Relaxed structures from a DFT study of one impact of a neutral 50 eV Ar atom on a free monolayer of h-BN; on a line that passes 1.01 Å from N at the top and 0.24 Å from B at the top

They can include metastable forms, forms that only their symmetry keeps from distorting, and reference structures, such as a clean host or a free molecule. Many lattices were held, and may come from another functional. Learned potentials proposed many of the starting structures, and made any amorphous part.

A slab after an impact (74 B and 75 N atoms, net moment 1 μB), relaxed in r2SCAN:
149
Lattice="18.7539 -10.8276 0 0 21.6552 0 0 0 14" pbc="T T F"
N 1.101 0.6 1.044
N 2.521 3.07 1.041
N 3.865 0.641 1.204
B 18.743 -9.387 1.292
B 3.727 -0.758 1.338
B 5.007 1.462 1.345
B 1.237 3.611 1.29
B 3.784 3.631 1.297
B 1.241 20.877 1.29
N 5.003 -1.466 1.437
N 6.258 0.711 1.441
N 0.001 2.879 1.373
N 5.016 2.897 1.393
N 1.251 5.065 1.43
N 3.765 5.08 1.43
N 18.731 9.342 1.415
N 17.489 11.528 1.421
N 2.49 20.172 1.384
B 17.507 -7.229 1.525
B 6.251 -0.736 1.486
B 6.26 3.612 1.537
B 2.505 5.786 1.485
B 17.49 10.081 1.468
B 2.494 18.736 1.527
N 16.256 -7.952 1.595
N 17.506 -5.785 1.599
N 7.501 -1.456 1.61
B 7.503 1.438 1.566
N 7.504 2.882 1.605
N 6.259 5.055 1.607
B -0.001 5.773 1.568
B 5.012 5.785 1.574
N 2.503 7.222 1.63
B 18.743 7.907 1.552
N 16.244 9.363 1.604
B 16.249 12.258 1.555
N 1.243 18.019 1.596
N 3.748 18.024 1.602
B 4.998 18.747 1.562
B 15.007 -7.232 1.72
B 16.256 -5.066 1.724
B 7.501 -2.899 1.686
B 8.75 -0.734 1.685
N 8.75 0.711 1.664
B 8.751 3.601 1.727
B 7.505 5.771 1.734
N 0.001 7.213 1.688
N 5.006 7.222 1.695
N 17.495 7.193 1.658
B 1.251 7.938 1.713
B 3.752 7.942 1.715
B 16.247 7.92 1.681
B 14.999 10.09 1.685
N 15.002 11.535 1.661
B 1.246 16.582 1.738
B 3.749 16.585 1.737
N 6.251 18.033 1.666
N 15.007 -5.788 1.772
B 13.756 -5.066 1.85
N 8.75 -3.62 1.79
N 16.255 -3.623 1.804
B 10.001 -2.899 1.82
B 17.504 -2.898 1.796
N 9.999 -1.455 1.787
N 11.248 0.71 1.848
B 9.998 1.432 1.771
N 9.999 2.876 1.795
N 8.751 5.044 1.781
N 18.75 5.035 1.814
B 17.497 5.755 1.777
N 7.503 7.214 1.814
N 14.999 7.201 1.79
B 6.254 7.938 1.803
B 13.751 7.926 1.824
N 1.251 9.376 1.831
N 3.752 9.379 1.831
N 13.752 9.37 1.792
B 13.755 12.258 1.774
N 13.758 13.702 1.794
N 2.498 15.866 1.801
N 5.001 15.868 1.813
B 6.251 16.591 1.782
N 12.506 -5.787 1.885
B 11.253 -5.065 1.896
N 11.251 -3.621 1.877
N 13.754 -3.623 1.885
B 12.502 -2.901 1.894
B 15.005 -2.901 1.882
N 12.5 -1.457 1.907
N 15.002 -1.458 1.944
N 17.503 -1.456 1.888
B 11.249 -0.735 1.851
B 13.75 -0.736 1.945
B 16.252 -0.736 1.946
B 12.497 1.431 1.92
N 12.497 2.875 1.929
B 11.249 3.598 1.873
B 13.748 3.596 1.942
B 16.249 3.594 1.938
B 18.75 3.595 1.917
N 11.249 5.041 1.887
N 13.749 5.039 1.91
N 16.249 5.035 1.858
B 10 5.764 1.858
B 12.5 5.762 1.898
B 14.999 5.759 1.855
N 10.002 7.208 1.895
N 12.502 7.206 1.884
B 8.753 7.932 1.891
B 11.252 7.929 1.903
N 6.253 9.379 1.893
N 11.254 9.372 1.917
B 0 10.094 1.901
B 2.501 10.099 1.876
B 5.002 10.099 1.902
B 12.504 10.093 1.86
N 12.506 11.538 1.862
B 11.257 12.26 1.932
N 3.751 13.706 1.947
N 11.257 13.704 1.94
B 2.499 14.425 1.904
B 5.002 14.427 1.913
B 7.502 14.428 1.942
B 12.508 14.424 1.876
N 7.501 15.871 1.868
N 10.002 15.87 1.916
B 8.752 16.592 1.86
N 13.748 0.708 1.968
N 16.25 0.708 1.988
B 14.999 1.429 1.984
B 17.501 1.429 1.984
N 14.999 2.873 1.974
N 17.5 2.873 1.967
N 8.753 9.374 1.955
B 7.504 10.098 1.952
B 10.005 10.095 1.956
N -0.001 11.537 1.972
N 2.5 11.54 1.957
N 5.002 11.541 1.969
N 7.504 11.541 1.992
N 10.006 11.539 1.978
B 1.248 12.26 1.967
B 3.751 12.262 1.964
B 6.252 12.262 1.983
B 8.755 12.261 1.991
N 1.248 13.704 1.951
N 6.252 13.706 1.966
N 8.754 13.705 1.979
B 10.005 14.426 1.951
